{"formula": "t-ZrO2", "case": "-0.5% uniaxial deformation along [110]", "xc": "DFT-PBE", "mean transverse strain [%]": 0.108}
{"formula": "orthorhombic PtPdSi2", "sg": "Pmn2_1", "case": "-0.5% uniaxial deformation along [100]", "xc": "MACE-MPA-0 (machine-learned potential)", "energy relative to the unstrained cell [meV/atom]": 0.113, "uniaxial stress, positive in tension [GPa]": -0.487}
{"formula": "cubic TaAs", "sg": "Fm-3m", "xc": "DFT-PBEsol", "bulk modulus [GPa]": 171}
{"formula": "cubic Pb2ZrNbO6", "sg": "Fm-3m", "case": "shear strain of +0.75% between the [110] and [001] directions", "xc": "DFT-PBE", "density of states within about 0.2 eV of the Fermi level [states/eV per atom]": 0.385, "energy relative to the unstrained cell [meV/atom]": -0.077, "shear stress [GPa]": -0.002}
{"formula": "B2 ScRu", "sg": "Pm-3m", "case": "+1.5% uniaxial strain along [110]", "xc": "SevenNet-l3i5 (machine-learned potential)", "energy relative to the unstrained cell [meV/atom]": 1.129, "uniaxial stress, positive in tension [GPa]": 1.445}
{"formula": "HgZnSSe", "sg": "P3m1", "case": "+0.8% biaxial strain in the (0001) plane", "xc": "Stillinger-Weber (force field)", "energy relative to the unstrained cell [meV/atom]": 1.125, "mean in-plane stress, positive in tension [GPa]": 0.945}
{"formula": "LaYTi2O6", "sg": "Pm", "xc": "DFT-PBE", "volume [Å³ per atom]": 13}
{"formula": "orthorhombic Cs2SnGeBr3Cl3", "sg": "Pmmm", "case": "(001)-plane biaxial strain: +3%", "xc": "DFT-HSE06", "calculated smallest direct gap [eV]": 0.746}
{"formula": "rhombohedral ordered PbSe0.5Te0.5", "sg": "R-3m", "case": "at 0.5 gigapascals", "xc": "GFN1-xTB (tight binding)", "lowest optical phonon at the zone centre (negative if imaginary) [cm⁻¹]": -36.64}
{"formula": "Mn2CoNiP2", "sg": "Pmn21", "case": "+4.5% biaxial strain in the (001) plane", "xc": "DFT (LDA)", "volume [Å³ per atom]": 11}
{"formula": "orthorhombic Ba3HfZr2O9", "sg": "Cmmm", "case": "(001)-plane biaxial strain: +1.5%", "xc": "DFT-PBEsol", "lattice constant a [Å]": 5.998, "lattice constant b [Å]": 18.00, "lattice constant c [Å]": 4.148, "density [g/cm³]": 6.802, "mean distance to the nearest neighbour [Å]": 2.267, "shortest distance from O to its first shell of neighbours [Å]": 2.074}
{"formula": "monoclinic Zr6AlSb", "sg": "C2/m", "xc": "DFT-PBEsol", "shortest distance from Sb to its first shell of neighbours [Å]": 3.099, "longest distance from Sb to its first shell of neighbours [Å]": 3.168}
{"formula": "hexagonal ordered Si0.5Ge0.5", "sg": "P-6m2", "case": "(10-10)-plane biaxial strain: -1.5%", "xc": "GW (G₀W₀@PBE)", "calculated smallest direct gap [eV]": 0.962}
{"formula": "hexagonal Sc2H3P3O9", "sg": "P6_3/m", "xc": "HSE03", "calculated smallest direct gap [eV]": 6.425}
{"formula": "tetragonal Ba3HfTi2O9", "sg": "P4mm", "case": "(001)-plane biaxial strain: -3.6%", "xc": "DFT-PBE", "lattice constant a [Å]": 3.948, "lattice constant c [Å]": 13.60, "density [g/cm³]": 6.504, "mean distance to the nearest neighbour [Å]": 2.099, "shortest distance from O to its first shell of neighbours [Å]": 1.790, "longest distance from O to its first shell of neighbours [Å]": 2.649}
{"formula": "orthorhombic Sr2CrZn4Ge", "sg": "Cmcm", "xc": "DFT-PBE", "net moment [μB per atom]": 0.5}
{"formula": "tetragonal K2TaNbO6", "sg": "P4/mmm", "case": "shear strain of +3% between the [110] and [001] directions", "xc": "DFT-PBEsol", "remark": "doubtful", "hole mass (harmonic mean over directions) [m_e]": 1.453}
{"formula": "rhombohedral ordered CdSe0.5Te0.5", "sg": "R-3m", "xc": "LAK", "density of states within about 0.2 eV of the Fermi level [states/eV per atom]": 0.184, "mean Fermi velocity [10⁵ m/s]": 4.277}
{"formula": "MgZn3S4", "sg": "P3m1", "xc": "DFT-PBE", "remark": "doubtful; without LO-TO splitting", "top optical phonon [cm⁻¹]": 380}
{"formula": "monoclinic InSe", "sg": "C2/m", "case": "+1.5% uniaxial deformation along [010]", "xc": "PBE+D3", "lowest optical phonon at the zone centre (negative if imaginary) [cm⁻¹]": 49.83}
{"formula": "orthorhombic FeNiB2", "sg": "Amm2", "case": "(001) plane strained biaxially by +1%, remaining dimensions unchanged", "xc": "PET-OMat-S (machine-learned potential)", "energy relative to the unstrained cell [meV/atom]": 2.836, "mean in-plane stress, positive in tension [GPa]": 5.471}
{"formula": "cubic TiMoCo4", "sg": "F-43m", "xc": "LAK", "density of states within about 0.2 eV of the Fermi level [states/eV per atom]": 1.581}
{"formula": "InGa3As3Sb", "sg": "Cm", "case": "+4.5% uniaxial strain along [001], other dimensions held", "xc": "DFT-PBEsol", "energy relative to the unstrained cell [meV/atom]": 16.28, "uniaxial stress, positive in tension [GPa]": 4.436}
{"formula": "cubic Sc3PbC", "sg": "Pm-3m", "xc": "DFT-PBE", "volume [Å³ per atom]": 19}